Computed values

Task: estimate the r²SCAN with HSE06 band edges result for a Nb substitutional on Ta in orthorhombic tritantalum pentanitride (Wyckoff position 8f, coordinated by 6 N at 2.09 Å on average, all Δμ = 0) (remark: a lower state may be missing; not checked against measurements).
Answer: formation energy ΔE_f with the Fermi level at the center of the bandgap 0.53 eV and most stable charge state with the Fermi level at midgap 0.00 e

Task: estimate the r²SCAN with HSE06 band edges result for a Ca substitutional on Si in zinc-blende GeSi (space group F-43m) (using elemental reference phases for the atomic chemical potentials) (remark: not converged with the cell's size; not checked against measurements).
Answer: formation energy ΔE_f with the Fermi level at the center of the bandgap 2.25 eV and most stable charge state with the Fermi level at midgap -1 e

Task: estimate the rev-vdW-DF2 with HSE06 band edges result for a C substitutional on Mo in 2H-moly disulfide (space group P6_3/mmc) (using elemental reference phases for the atomic chemical potentials) (remark: not checked against measurements).
Answer: formation energy ΔE_f with the Fermi level at the center of the bandgap 7.34 eV and most stable charge state with the Fermi level at midgap -1 e

Q: What does r²SCAN with HSE06 band edges give for a Ba substitutional on In in IGZO (space group R3m) (using elemental reference phases for the atomic chemical potentials) (remark: not checked against measurements)?
A: The formation energy ΔE_f with the Fermi level at the center of the bandgap is 0.83 eV and the most stable charge state with the Fermi level at midgap is -1 e.

Task: estimate the rev-vdW-DF2 with HSE06 band edges result for interstitial As in wurtzite InN (space group P63mc) (with the pure elements as reservoirs) (remark: an unsure finite-size correction; a lower state may be missing; not checked against measurements).
Answer: formation energy ΔE_f with the Fermi level at the center of the bandgap 2.34 eV and most stable charge state with the Fermi level at midgap 3 e

Task: estimate the DFT-HSE06 result for interstitial C in 2H-MoTe2 (space group P63/mmc) (with the pure elements as reservoirs) (remark: a lower state may be missing; not checked against measurements).
Answer: formation energy ΔE_f with the Fermi level at the center of the bandgap 2.71 eV, most stable charge state with the Fermi level at midgap 0.00 e, defect formation energy at the valence band maximum (q = +2) 2.32 eV, defect formation energy at the valence band maximum (q = +1) 2.48 eV and defect formation energy at the valence band maximum (q = 0) 2.71 eV

Q: What does r²SCAN+rVV10 with HSE06 band edges give for Mg on Al's site in In3AlAs4 (space group P-43m) (an ordered alloy, with the pure elements as reservoirs) (remark: not checked against measurements)?
A: The formation energy ΔE_f with the Fermi level at the center of the bandgap is 0.33 eV and the most stable charge state with the Fermi level at midgap is -1 e.

Q: What does rev-vdW-DF2 with HSE06 band edges give for F on O's site in rutile GeO2 (space group P42/mnm) (with the pure elements as reservoirs) (remark: not checked against measurements)?
A: The formation energy ΔE_f with the Fermi level at the center of the bandgap is -0.83 eV and the most stable charge state with the Fermi level at midgap is 1 e.

Q: What does rev-vdW-DF2 with HSE06 band edges give for Al in an interstitial position in monoclinic zirconium(IV) oxide (space group P2_1/c) (using elemental reference phases for the atomic chemical potentials) (remark: a lower state may be missing; not checked against measurements)?
A: The formation energy ΔE_f with the Fermi level at the center of the bandgap is -1.18 eV and the most stable charge state with the Fermi level at midgap is 3 e.

Q: What does rev-vdW-DF2 with HSE06 band edges give for Al in an interstitial position in hexagonal boron nitride (using elemental reference phases for the atomic chemical potentials) (remark: a lower state may be missing; not checked against measurements)?
A: The formation energy ΔE_f with the Fermi level at the center of the bandgap is 4.43 eV and the most stable charge state with the Fermi level at midgap is 1 e.

Task: estimate the rev-vdW-DF2 with HSE06 band edges result for Cu on W's site in 2H-WSe2 (space group P63/mmc) (with the pure elements as reservoirs) (remark: not checked against measurements).
Answer: formation energy ΔE_f with the Fermi level at the center of the bandgap 4.31 eV and most stable charge state with the Fermi level at midgap -1 e

Task: estimate the rev-vdW-DF2 with HSE06 band edges result for a Br substitutional on Si in β-moly disilicide (using elemental reference phases for the atomic chemical potentials) (remark: an unsure finite-size correction; not checked against measurements).
Answer: formation energy ΔE_f with the Fermi level at the center of the bandgap 5.30 eV and most stable charge state with the Fermi level at midgap -1 e

Q: What does rev-vdW-DF2 with HSE06 band edges give for Ag in an interstitial position in germanium (using elemental reference phases for the atomic chemical potentials) (remark: an unsure finite-size correction; a lower state may be missing; not checked against measurements)?
A: The formation energy ΔE_f with the Fermi level at the center of the bandgap is 2.33 eV and the most stable charge state with the Fermi level at midgap is 1 e.

Q: What does r²SCAN+rVV10 with HSE06 band edges give for a N substitutional on As in indium monoarsenide (using elemental reference phases for the atomic chemical potentials) (remark: not checked against measurements)?
A: The formation energy ΔE_f with the Fermi level at the center of the bandgap is 1.54 eV and the most stable charge state with the Fermi level at midgap is 0.00 e.

Q: What does DFT-HSE06 give for a F substitutional on S in zinc-blende cadmium monosulfide (space group F-43m) (using elemental reference phases for the atomic chemical potentials) (remark: not checked against measurements)?
A: The formation energy ΔE_f with the Fermi level at the center of the bandgap is -1.76 eV, the most stable charge state with the Fermi level at midgap is 1 e and the defect formation energy at the valence band maximum (q = +1) is -2.81 eV.

Q: What does r²SCAN with HSE06 band edges give for Mg in an interstitial position in tetragonal perovskite barium metatitanate (using elemental reference phases for the atomic chemical potentials) (remark: the perfect host is probably unstable at 0 K; a lower state may be missing; not checked against measurements)?
A: The formation energy ΔE_f with the Fermi level at the center of the bandgap is -0.78 eV and the most stable charge state with the Fermi level at midgap is 2 e.

Q: What does r²SCAN with HSE06 band edges give for a F substitutional on Se in zinc monoselenide (using elemental reference phases for the atomic chemical potentials) (remark: not checked against measurements)?
A: The formation energy ΔE_f with the Fermi level at the center of the bandgap is -1.11 eV and the most stable charge state with the Fermi level at midgap is 1 e.

Q: What does rev-vdW-DF2 with HSE06 band edges give for P on Al's site in YAl3N4 (space group Cm) (an ordered alloy, on the 2a site with 4 N neighbours at a mean 1.96 Å, with the pure elements as reservoirs) (remark: not checked against measurements)?
A: The formation energy ΔE_f with the Fermi level at the center of the bandgap is 2.27 eV and the most stable charge state with the Fermi level at midgap is 2 e.

Task: estimate the r²SCAN with HSE06 band edges result for a S substitutional on O in monoclinic hafnium(IV) oxide (Wyckoff 4e, first shell of 3 Hf + 1 O, mean neighbour distance 2.19 Å, at the chemical-potential limit most favourable to the defect (S: 0 eV, O: -2.99 eV, zero = pure element)) (remark: not checked against measurements).
Answer: formation energy ΔE_f with the Fermi level at the center of the bandgap 2.22 eV

Q: What does DFT-HSE06 give for a Si substitutional on As in diarsenic triselenide (space group C2/m) (4i lattice site bonded to 6 Se, mean bond length 2.68 Å, formation energies referenced to the elements in their standard phases) (remark: not checked against measurements)?
A: The formation energy ΔE_f with the Fermi level at the center of the bandgap is -0.61 eV, the most stable charge state with the Fermi level at midgap is 1 e, the defect formation energy at the valence band maximum (q = +1) is -1.12 eV and the defect formation energy at the valence band maximum (q = 0) is -0.12 eV.

Q: What does DFT-HSE06 give for Na in an interstitial position in sinoite (disilicon dinitride oxide) (using elemental reference phases for the atomic chemical potentials) (remark: a lower state may be missing; not checked against measurements)?
A: The formation energy ΔE_f with the Fermi level at the center of the bandgap is -0.39 eV, the most stable charge state with the Fermi level at midgap is 1 e and the defect formation energy at the valence band maximum (q = +1) is -3.69 eV.

Q: What does DFT-HSE06 give for Re on Ga's site in zinc-blende GaAs (space group F-43m) (with the pure elements as reservoirs) (remark: a hybrid suits this metal reservoir poorly; not checked against measurements)?
A: The formation energy ΔE_f with the Fermi level at the center of the bandgap is 3.19 eV, the most stable charge state with the Fermi level at midgap is 0.00 e, the defect formation energy at the valence band maximum (q = +1) is 2.94 eV and the defect formation energy at the valence band maximum (q = 0) is 3.19 eV.

Task: estimate the DFT-HSE06 result for an As substitutional on Te in alpha-tellurium(IV) oxide (space group P4_12_12) (using elemental reference phases for the atomic chemical potentials) (remark: not checked against measurements).
Answer: formation energy ΔE_f with the Fermi level at the center of the bandgap -0.28 eV, most stable charge state with the Fermi level at midgap -1 e, defect formation energy at the valence band maximum (q = +1) -1.03 eV and defect formation energy at the valence band maximum (q = -1) 1.82 eV

Task: estimate the DFT-HSE06 result for a B substitutional on Sb in aluminium antimonide (using elemental reference phases for the atomic chemical potentials) (remark: not checked against measurements).
Answer: formation energy ΔE_f with the Fermi level at the center of the bandgap 2.10 eV, most stable charge state with the Fermi level at midgap -2 e and defect formation energy at the valence band maximum (q = -2) 3.85 eV